Calculated properties

We ran Boltzmann equation in PET-OMAD, on a structure that the potential relaxed and DFT didn't on RuSbAs [Pmn21] (temperature: 300) and found that its proportion of lattice thermal conductivity due to interband phonon tunnelling at room temperature (Boltzmann transport, machine-learned interatomic potential) is 0.0 %, its fractional four-phonon scattering rate Γ4/Γ_tot of heat-carrying phonons at room temperature from the Boltzmann transport equation (BTE) using an ML interatomic potential is 6 % and its cutoff MFP giving half of the total lattice thermal conductivity at room temperature by the BTE with a machine-learned force field is 52.5 nm. We ran Boltzmann equation in PET-MAD, on a structure that the potential relaxed and DFT didn't on Na₂TlScO₄ [P2/c] (temperature: 300) and found that its proportion of lattice thermal conductivity due to interband phonon tunnelling at room temperature (Boltzmann transport, machine-learned interatomic potential) is 18 %, its fractional four-phonon scattering rate Γ4/Γ_tot of heat-carrying phonons at room temperature from the Boltzmann transport equation (BTE) using an ML interatomic potential is 10 % and its cutoff MFP giving half of the total lattice thermal conductivity at room temperature by the BTE with a machine-learned force field is 15.9 nm. When Ba2CdAs2 [Cmc21] (temperature: 300) is calculated with Boltzmann equation in PET-MAD, on a structure that the potential relaxed and DFT didn't, the proportion of lattice thermal conductivity due to interband phonon tunnelling at room temperature (Boltzmann transport, machine-learned interatomic potential) is 10 %, the fractional four-phonon scattering rate Γ4/Γ_tot of heat-carrying phonons at room temperature from the Boltzmann transport equation (BTE) using an ML interatomic potential is 7 % and the cutoff MFP giving half of the total lattice thermal conductivity at room temperature by the BTE with a machine-learned force field is 21.5 nm. We ran Boltzmann equation in PET-MAD, on a structure that the potential relaxed and DFT didn't on BiGaO₄ [Cmmm] (temperature: 300) and found that its proportion of lattice thermal conductivity due to interband phonon tunnelling at room temperature (Boltzmann transport, machine-learned interatomic potential) is 1 %, its fractional four-phonon scattering rate Γ4/Γ_tot of heat-carrying phonons at room temperature from the Boltzmann transport equation (BTE) using an ML interatomic potential is 5 % and its cutoff MFP giving half of the total lattice thermal conductivity at room temperature by the BTE with a machine-learned force field is 47.1 nm. When CsInBr₂F₂ [P4/mmm] (temperature: 300) is calculated with Boltzmann equation in PET-MAD, on a structure that the potential relaxed and DFT didn't, the proportion of lattice thermal conductivity due to interband phonon tunnelling at room temperature (Boltzmann transport, machine-learned interatomic potential) is 8 %, the fractional four-phonon scattering rate Γ4/Γ_tot of heat-carrying phonons at room temperature from the Boltzmann transport equation (BTE) using an ML interatomic potential is 14 % and the cutoff MFP giving half of the total lattice thermal conductivity at room temperature by the BTE with a machine-learned force field is 5.8 nm. When Cu2AlRhO4 [R-3m] (temperature: 300) is calculated with Boltzmann equation in PET-MAD, on a structure that the potential relaxed and DFT didn't, the proportion of lattice thermal conductivity due to interband phonon tunnelling at room temperature (Boltzmann transport, machine-learned interatomic potential) is 1 %, the fractional four-phonon scattering rate Γ4/Γ_tot of heat-carrying phonons at room temperature from the Boltzmann transport equation (BTE) using an ML interatomic potential is 12 % and the cutoff MFP giving half of the total lattice thermal conductivity at room temperature by the BTE with a machine-learned force field is 65.5 nm. When LiCo₂AuO₄ [P3̄m1] (temperature: 300) is calculated with Boltzmann equation in PET-MAD, on a structure that the potential relaxed and DFT didn't, the proportion of lattice thermal conductivity due to interband phonon tunnelling at room temperature (Boltzmann transport, machine-learned interatomic potential) is 1 %, the fractional four-phonon scattering rate Γ4/Γ_tot of heat-carrying phonons at room temperature from the Boltzmann transport equation (BTE) using an ML interatomic potential is 10 % and the cutoff MFP giving half of the total lattice thermal conductivity at room temperature by the BTE with a machine-learned force field is 32.4 nm. We ran Boltzmann equation in PET-MAD, on a structure that the potential relaxed and DFT didn't on LaScSe3 [Pnma] (temperature: 300) and found that its proportion of lattice thermal conductivity due to interband phonon tunnelling at room temperature (Boltzmann transport, machine-learned interatomic potential) is 9 %, its fractional four-phonon scattering rate Γ4/Γ_tot of heat-carrying phonons at room temperature from the Boltzmann transport equation (BTE) using an ML interatomic potential is 10 % and its cutoff MFP giving half of the total lattice thermal conductivity at room temperature by the BTE with a machine-learned force field is 19.7 nm. When CeZnAsN [P4/nmm] (temperature: 300) is calculated with Boltzmann equation in PET-OMat, on a structure that the potential relaxed and DFT didn't, the proportion of lattice thermal conductivity due to interband phonon tunnelling at room temperature (Boltzmann transport, machine-learned interatomic potential) is 3 %, the fractional four-phonon scattering rate Γ4/Γ_tot of heat-carrying phonons at room temperature from the Boltzmann transport equation (BTE) using an ML interatomic potential is 7 % and the cutoff MFP giving half of the total lattice thermal conductivity at room temperature by the BTE with a machine-learned force field is 14.1 nm. We ran Boltzmann equation in PET-MAD, on a structure that the potential relaxed and DFT didn't on Si₃P₂ [C2/m] (temperature: 300) and found that its proportion of lattice thermal conductivity due to interband phonon tunnelling at room temperature (Boltzmann transport, machine-learned interatomic potential) is 0.0 %, its fractional four-phonon scattering rate Γ4/Γ_tot of heat-carrying phonons at room temperature from the Boltzmann transport equation (BTE) using an ML interatomic potential is 6 % and its cutoff MFP giving half of the total lattice thermal conductivity at room temperature by the BTE with a machine-learned force field is 192.0 nm. When LaNbO4 [I41/amd] (temperature: 300) is calculated with Boltzmann equation in PET-MAD, on a structure that the potential relaxed and DFT didn't, the proportion of lattice thermal conductivity due to interband phonon tunnelling at room temperature (Boltzmann transport, machine-learned interatomic potential) is 6 %, the fractional four-phonon scattering rate Γ4/Γ_tot of heat-carrying phonons at room temperature from the Boltzmann transport equation (BTE) using an ML interatomic potential is 12 % and the cutoff MFP giving half of the total lattice thermal conductivity at room temperature by the BTE with a machine-learned force field is 20.3 nm. We ran Boltzmann equation in PET-MAD, on a structure that the potential relaxed and DFT didn't on Cs2OsO4F2 [Cm] (temperature: 300) and found that its proportion of lattice thermal conductivity due to interband phonon tunnelling at room temperature (Boltzmann transport, machine-learned interatomic potential) is 18 %, its fractional four-phonon scattering rate Γ4/Γ_tot of heat-carrying phonons at room temperature from the Boltzmann transport equation (BTE) using an ML interatomic potential is 19 % and its cutoff MFP giving half of the total lattice thermal conductivity at room temperature by the BTE with a machine-learned force field is 6.5 nm. When SrCa₂I₄Br₂ [C2/m] (temperature: 300) is calculated with Boltzmann equation in PET-MAD, on a structure that the potential relaxed and DFT didn't, the proportion of lattice thermal conductivity due to interband phonon tunnelling at room temperature (Boltzmann transport, machine-learned interatomic potential) is 18 %, the fractional four-phonon scattering rate Γ4/Γ_tot of heat-carrying phonons at room temperature from the Boltzmann transport equation (BTE) using an ML interatomic potential is 20 % and the cutoff MFP giving half of the total lattice thermal conductivity at room temperature by the BTE with a machine-learned force field is 4.6 nm. When BaBr₂ (barium bromide) [Fm3̄m] (temperature: 300) is calculated with Boltzmann equation in PET-MAD, on a structure that the potential relaxed and DFT didn't, the proportion of lattice thermal conductivity due to interband phonon tunnelling at room temperature (Boltzmann transport, machine-learned interatomic potential) is 6 %, the fractional four-phonon scattering rate Γ4/Γ_tot of heat-carrying phonons at room temperature from the Boltzmann transport equation (BTE) using an ML interatomic potential is 17 % and the cutoff MFP giving half of the total lattice thermal conductivity at room temperature by the BTE with a machine-learned force field is 9.3 nm. We ran Boltzmann equation in PET-MAD, on a structure that the potential relaxed and DFT didn't on K₂Li₃InO₄ [P1̄] (temperature: 300) and found that its proportion of lattice thermal conductivity due to interband phonon tunnelling at room temperature (Boltzmann transport, machine-learned interatomic potential) is 34 %, its fractional four-phonon scattering rate Γ4/Γ_tot of heat-carrying phonons at room temperature from the Boltzmann transport equation (BTE) using an ML interatomic potential is 17 % and its cutoff MFP giving half of the total lattice thermal conductivity at room temperature by the BTE with a machine-learned force field is 5.7 nm. When NaLi5N2 [Imm2] (temperature: 300) is calculated with Boltzmann equation in PET-MAD, on a structure that the potential relaxed and DFT didn't, the proportion of lattice thermal conductivity due to interband phonon tunnelling at room temperature (Boltzmann transport, machine-learned interatomic potential) is 14 %, the fractional four-phonon scattering rate Γ4/Γ_tot of heat-carrying phonons at room temperature from the Boltzmann transport equation (BTE) using an ML interatomic potential is 13 % and the cutoff MFP giving half of the total lattice thermal conductivity at room temperature by the BTE with a machine-learned force field is 4.6 nm. We ran Boltzmann equation in PET-MAD, on a structure that the potential relaxed and DFT didn't on SrICl [Pnma] (temperature: 300) and found that its proportion of lattice thermal conductivity due to interband phonon tunnelling at room temperature (Boltzmann transport, machine-learned interatomic potential) is 15 %, its fractional four-phonon scattering rate Γ4/Γ_tot of heat-carrying phonons at room temperature from the Boltzmann transport equation (BTE) using an ML interatomic potential is 11 % and its cutoff MFP giving half of the total lattice thermal conductivity at room temperature by the BTE with a machine-learned force field is 7.8 nm. When CsMgF₃ (cesium magnesium fluoride) [P6₃/mmc] (temperature: 300) is calculated with Boltzmann equation in PET-MAD, on a structure that the potential relaxed and DFT didn't, the proportion of lattice thermal conductivity due to interband phonon tunnelling at room temperature (Boltzmann transport, machine-learned interatomic potential) is 6 %, the fractional four-phonon scattering rate Γ4/Γ_tot of heat-carrying phonons at room temperature from the Boltzmann transport equation (BTE) using an ML interatomic potential is 29 % and the cutoff MFP giving half of the total lattice thermal conductivity at room temperature by the BTE with a machine-learned force field is 13.9 nm. When KInSnTe₄ [Ama2] (temperature: 300) is calculated with Boltzmann equation in PET-MAD, on a structure that the potential relaxed and DFT didn't, the proportion of lattice thermal conductivity due to interband phonon tunnelling at room temperature (Boltzmann transport, machine-learned interatomic potential) is 9 %, the fractional four-phonon scattering rate Γ4/Γ_tot of heat-carrying phonons at room temperature from the Boltzmann transport equation (BTE) using an ML interatomic potential is 16 % and the cutoff MFP giving half of the total lattice thermal conductivity at room temperature by the BTE with a machine-learned force field is 13.9 nm. When Sc₂Be₂C₂O [R3̄m] (temperature: 300) is calculated with Boltzmann equation in PET-MAD, on a structure that the potential relaxed and DFT didn't, the proportion of lattice thermal conductivity due to interband phonon tunnelling at room temperature (Boltzmann transport, machine-learned interatomic potential) is 1 %, the fractional four-phonon scattering rate Γ4/Γ_tot of heat-carrying phonons at room temperature from the Boltzmann transport equation (BTE) using an ML interatomic potential is 7 % and the cutoff MFP giving half of the total lattice thermal conductivity at room temperature by the BTE with a machine-learned force field is 42.2 nm. We ran Boltzmann equation in PET-MAD, on a structure that the potential relaxed and DFT didn't on Ca₂ZnN₂ [I4/mmm] (temperature: 300) and found that its proportion of lattice thermal conductivity due to interband phonon tunnelling at room temperature (Boltzmann transport, machine-learned interatomic potential) is 3 %, its fractional four-phonon scattering rate Γ4/Γ_tot of heat-carrying phonons at room temperature from the Boltzmann transport equation (BTE) using an ML interatomic potential is 7 % and its cutoff MFP giving half of the total lattice thermal conductivity at room temperature by the BTE with a machine-learned force field is 21.3 nm. We ran Boltzmann equation in PET-MAD, on a structure that the potential relaxed and DFT didn't on Hg2CdS2Br2 [I212121] (temperature: 300) and found that its proportion of lattice thermal conductivity due to interband phonon tunnelling at room temperature (Boltzmann transport, machine-learned interatomic potential) is 25 %, its fractional four-phonon scattering rate Γ4/Γ_tot of heat-carrying phonons at room temperature from the Boltzmann transport equation (BTE) using an ML interatomic potential is 17 % and its cutoff MFP giving half of the total lattice thermal conductivity at room temperature by the BTE with a machine-learned force field is 12.0 nm. When CdP2O6 [C2/c] (temperature: 300) is calculated with Boltzmann equation in PET-MAD, on a structure that the potential relaxed and DFT didn't, the proportion of lattice thermal conductivity due to interband phonon tunnelling at room temperature (Boltzmann transport, machine-learned interatomic potential) is 25 %, the fractional four-phonon scattering rate Γ4/Γ_tot of heat-carrying phonons at room temperature from the Boltzmann transport equation (BTE) using an ML interatomic potential is 23 % and the cutoff MFP giving half of the total lattice thermal conductivity at room temperature by the BTE with a machine-learned force field is 1.9 nm. When La₂ZnSe₂Br₄ [C2] (temperature: 300) is calculated with Boltzmann equation in PET-MAD, on a structure that the potential relaxed and DFT didn't, the proportion of lattice thermal conductivity due to interband phonon tunnelling at room temperature (Boltzmann transport, machine-learned interatomic potential) is 11 %, the fractional four-phonon scattering rate Γ4/Γ_tot of heat-carrying phonons at room temperature from the Boltzmann transport equation (BTE) using an ML interatomic potential is 6 % and the cutoff MFP giving half of the total lattice thermal conductivity at room temperature by the BTE with a machine-learned force field is 15.7 nm. We ran Boltzmann equation in PET-MAD, on a structure that the potential relaxed and DFT didn't on LiTaWO₄ [Pm] (temperature: 300) and found that its proportion of lattice thermal conductivity due to interband phonon tunnelling at room temperature (Boltzmann transport, machine-learned interatomic potential) is 1 %, its fractional four-phonon scattering rate Γ4/Γ_tot of heat-carrying phonons at room temperature from the Boltzmann transport equation (BTE) using an ML interatomic potential is 10 % and its cutoff MFP giving half of the total lattice thermal conductivity at room temperature by the BTE with a machine-learned force field is 71.8 nm. When Pb₂MgMoO₆ [Pmn2₁] (temperature: 300) is calculated with Boltzmann equation in PET-MAD, on a structure that the potential relaxed and DFT didn't, the proportion of lattice thermal conductivity due to interband phonon tunnelling at room temperature (Boltzmann transport, machine-learned interatomic potential) is 37 %, the fractional four-phonon scattering rate Γ4/Γ_tot of heat-carrying phonons at room temperature from the Boltzmann transport equation (BTE) using an ML interatomic potential is 14 % and the cutoff MFP giving half of the total lattice thermal conductivity at room temperature by the BTE with a machine-learned force field is 4.3 nm. We ran Boltzmann equation in PET-MAD, on a structure that the potential relaxed and DFT didn't on LiSc₂CF₃ [P6₃/mmc] (temperature: 300) and found that its proportion of lattice thermal conductivity due to interband phonon tunnelling at room temperature (Boltzmann transport, machine-learned interatomic potential) is 7 %, its fractional four-phonon scattering rate Γ4/Γ_tot of heat-carrying phonons at room temperature from the Boltzmann transport equation (BTE) using an ML interatomic potential is 9 % and its cutoff MFP giving half of the total lattice thermal conductivity at room temperature by the BTE with a machine-learned force field is 8.1 nm. We ran Boltzmann equation in PET-OMat, on a structure that the potential relaxed and DFT didn't on Li2UO4 [C2/m] (temperature: 300) and found that its proportion of lattice thermal conductivity due to interband phonon tunnelling at room temperature (Boltzmann transport, machine-learned interatomic potential) is 3 %, its fractional four-phonon scattering rate Γ4/Γ_tot of heat-carrying phonons at room temperature from the Boltzmann transport equation (BTE) using an ML interatomic potential is 8 % and its cutoff MFP giving half of the total lattice thermal conductivity at room temperature by the BTE with a machine-learned force field is 37.5 nm. We ran Boltzmann equation in PET-MAD, on a structure that the potential relaxed and DFT didn't on Ca₂CdBr₆ [P312] (temperature: 300) and found that its proportion of lattice thermal conductivity due to interband phonon tunnelling at room temperature (Boltzmann transport, machine-learned interatomic potential) is 21 %, its fractional four-phonon scattering rate Γ4/Γ_tot of heat-carrying phonons at room temperature from the Boltzmann transport equation (BTE) using an ML interatomic potential is 17 % and its cutoff MFP giving half of the total lattice thermal conductivity at room temperature by the BTE with a machine-learned force field is 11.7 nm. When ScTaO₄ (scandium tantalate) [C2/m] (temperature: 300) is calculated with Boltzmann equation in PET-OMAD, on a structure that the potential relaxed and DFT didn't, the proportion of lattice thermal conductivity due to interband phonon tunnelling at room temperature (Boltzmann transport, machine-learned interatomic potential) is 4 %, the fractional four-phonon scattering rate Γ4/Γ_tot of heat-carrying phonons at room temperature from the Boltzmann transport equation (BTE) using an ML interatomic potential is 5 % and the cutoff MFP giving half of the total lattice thermal conductivity at room temperature by the BTE with a machine-learned force field is 39.6 nm. We ran Boltzmann equation in PET-MAD, on a structure that the potential relaxed and DFT didn't on CuGa3P2S2 [Pmn21] (temperature: 300) and found that its proportion of lattice thermal conductivity due to interband phonon tunnelling at room temperature (Boltzmann transport, machine-learned interatomic potential) is 2 % and its cutoff MFP giving half of the total lattice thermal conductivity at room temperature by the BTE with a machine-learned force field is 192.4 nm. We ran Boltzmann equation in PET-MAD, on a structure that the potential relaxed and DFT didn't on La2NBr3 [C2/c] (temperature: 300) and found that its proportion of lattice thermal conductivity due to interband phonon tunnelling at room temperature (Boltzmann transport, machine-learned interatomic potential) is 27 %, its fractional four-phonon scattering rate Γ4/Γ_tot of heat-carrying phonons at room temperature from the Boltzmann transport equation (BTE) using an ML interatomic potential is 11 % and its cutoff MFP giving half of the total lattice thermal conductivity at room temperature by the BTE with a machine-learned force field is 1.6 nm.